First-principles data

- an O vacancy near the interface of amorphous ZrO2 on amorphous Al2O3, 0.6 Å into the amorphous ZrO2 from interface 1, at a site bonded to 3 Zr, Fermi level at the VBM of amorphous ZrO2, against O2 molecules: r2SCAN meta-GGA (remark: one site in one model; not converged with the cell's size; not checked against measurements) formation energy, charge state +1 2.64 eV
- amorphous SiO2 with 4.1 OH per nm², band of the antisymmetric C-H stretch of CH3 bonded to O (6 modes per cell) at the reacting site after the step O-H* + Si(nPr)(OMe)3 → O-Si(OMe)3* + C3H8, 1.5 nm² cell: rev-vdW-DF2 (remark: such values missed their lab check in r2SCAN+rVV10; one small patch, and a learned potential made the glass; the product may have lower forms) intensity-weighted average harmonic wavenumber 3012 cm⁻¹
- Ir (iridium) (#225), (111) cleavage through a layer of substitutional Au on Ir sites, gold sheet concentration 3.91/nm², equivalent to 1 in every 4 primitive planar cells, neutral supercell, split at an interlayer distance of 2.22 Å: RPBE on rescaled r2SCAN geometries (remark: not checked against measurements) change in unrelaxed cleavage energy per Au atom with respect to the pristine crystal -1.10 eV, maximum traction under rigid separation (estimated at the r2SCAN peak-traction opening) 31.2 GPa, relative shift of the maximum traction from the pure-crystal value, estimated at the opening of maximum traction in r2SCAN -16.3 %
- planar-constrained hexagonal h-GaN with 25% of the cations replaced by Mg and 25% by Ge, zero stress, one Ga$_{24}$Mg$_{12}$Ge$_{12}$N$_{48}$ special quasirandom structure (SQS): HSE06 on r2SCAN+rVV10 geometries (remark: this method missed its lab check) computed VBM–CBM gap (counting any defect levels) 1.9 eV
- polar Pca2₁ Hf$_{0.5}$Zr$_{0.5}$O$_{2}$ with cation-site fractions of 6.25% Al and 6.25% Ta, in-plane cell vectors of the polar phase's (001) plane scaled by 0% biaxial strain, own orientation of lowest energy, one special quasi-random Hf$_{14}$Zr$_{14}$Al$_{2}$Ta$_{2}$O$_{64}$ cell: DFT-LDA (remark: not checked against measurements) energy referenced to the polar Pca21 film 0.0 meV per formula unit
- monoclinic zirconium dioxide, (C$_{O}$ + Ga$_{Zr}$) complex, q = +3, 3-coordinate O site, point group C1: PBEsol at r2SCAN's lattice interatomic distance d_C–O from the defect C, averaged over 2 adjacent O atoms 1.276 Å
- Mg/Sn co-doped rocksalt GaN with 4.17% Mg and 4.17% Sn on the cation sites, zero stress, one Ga$_{44}$Mg$_{2}$Sn$_{2}$N$_{48}$ special quasirandom structure (SQS): DFT (PBEsol) (remark: the same calculation in HSE06 missed its lab check) computed VBM–CBM gap (counting any defect levels) 0.5 eV
- aqueous H$_{2}$O$_{2}$ oxidation, with NH$_{3}$ participating, of the Ge–Si bond in a cluster mimicking SiGe (Ge(SiH$_{3}$)$_{3}$-SiH$_{3}$), +3 explicit H2O, [preassociated etchant] = 1 M, stepwise oxidation: ωB97M-V/C-PCM//B3LYP-D4 (remark: this method missed its lab check) G(product complex) − G(separated reactants) at 25 °C -360.7 kJ mol⁻¹
- single hafnium adatom at the B-type step edge, with its triangular microfacet, on ruthenium (0001): transition-state theory on PBEsol (remark: the same calculation in r2SCAN+rVV10 missed its lab check on barriers; the search for paths was incomplete; a saddle lies slightly off the traced path) per-path rate constant for hopping along the foot of the step at 25 °C 420000 s⁻¹, per-path rate constant for hopping along the foot of the step at 100 °C 8.7e+06 s⁻¹, per-path rate constant for hopping along the foot of the step at 250 °C 2.7e+08 s⁻¹, per-path rate constant for hopping along the foot of the step at 400 °C 1.9e+09 s⁻¹
- parallel-aligned 2L GaSe under interlayer sliding from AbbA-BccB to AbbA-CaaC stacking, anion sites in capitals, lowest plane first, at a biaxial strain of +4%: optB86b-vdW (remark: not checked against measurements; sensitive to the choice of valence shells) shear domain wall energy (Frenkel-Kontorova model) 0.686 eV/nm, tensile domain-wall energy per unit length in the FK model 1.053 eV/nm, tensile soliton width (Frenkel-Kontorova model) 5.55 nm
- first transition state in the aqueous cleavage of the Si-O bond of Si(OSiH3)2(O⁻)-OSiH3 (a cluster model of SiO2 in an alkali) by HF, 3 further explicit waters, etchant at 1 mol/L, associative path; at this point: Si-F forms: B3LYP-D4/C-PCM silicon–oxygen separation along the bond to the leaving group 1.639 Å, imag. freq. (abs. value) 117 cm⁻¹, length of the partially formed Si-F bond 2.265 Å, angle of the bond being formed to the leaving-group bond 81 °
- a-Hf$_{0.5}$Zr$_{0.5}$O$_{2}$/a-SiO$_{2}$ interface with a nearby oxygen vacancy, 5.4 Å into the amorphous SiO2 from interface 1, total charge 0, reaction: Si-Si + H2 → Si-H + H-Si: r2SCAN+rVV10 (remark: one path at one site in one model; not checked against measurements) barrier for the forward reaction 3.27 eV
- hydroxylated alpha-Al$_{2}$O$_{3}$ (0001) carrying 15.3 × 10¹⁴ bridging OH/cm², band of the antisymmetric C-H stretch of CH3 bonded to Si (6 modes per cell) at the reacting site before the step O-SiMe3* + TiCl4 → O-TiCl3* + SiMe3Cl (earlier: SiMe3(NMe2) binds at O-H and loses NMe2 as HNMe2), 1.4 nm² per periodic cell: DFT (PBEsol) (remark: not checked against measurements; rough, from few k-points) IR intensity per cell summed over both in-plane directions 55 km/mol
- S on N's site with added H near the interface of Si3N4 on the polar faces of GaN, 3.9 Å into the GaN from interface 1, the Ga face, (0001), of GaN against Si3N4: HSE06 hybrid DFT (remark: one site in one model; not checked against measurements) detachment energy of hydrogen as a free atom, with the charge state staying at +1 -0.23 eV, E$_{bind}$(H) (relative to the isolated atom, ε$_{F}$ at the VBM of GaN, positive if exothermic) 2.97 eV, binding energy with respect to free atomic hydrogen for a mid-gap Fermi level in GaN (positive means favourable) 1.37 eV, H removal energy referenced to the free atom at E$_{F}$ = E$_{v}$ + E$_{g}$ of GaN (positive if bound) 0.90 eV
- Br$_{2}$-induced oxidation in water of the In–N linkage in an In(OH)$_{2}$(H$_{2}$O)–NH$_{2}$ cluster representing InN, reactants plus 3 explicit H2O, etchant conc. 1 M, multistep oxidative route: ωB97M-V/SMD//B3LYP-D4 (remark: this method missed its lab check; includes the metal's uptake of water; the metal may hold too few waters) electronic energy of the reactant complex relative to the isolated reactants -52.3 kJ mol⁻¹, electronic energy of the third transition state relative to the separated reactants (In-Br forms and In-O breaks) -91.6 kJ/mol, E$_{el}$(TS4, In–N cleavage) − E$_{el}$(separated reactants) -106.9 kJ mol⁻¹
- 4H-SiC(000$\bar{1}$) surface with every top-layer C capped by one H, after 6.1 H per nm² are exchanged for Cl, reaction H(surface) + HCl(g) → Cl(surface) + H2(g), 0.98 nm² slab cell: rev-vdW-DF2//r2SCAN+rVV10 (remark: r2SCAN+rVV10 missed its lab check on metals; on the hexagonally stacked one of this polytype's two terraces) average reaction energy from zero to this coverage 0.81 eV, mean ΔE$_{rxn}$ from 3.1 nm⁻² up to this coverage 1.03 eV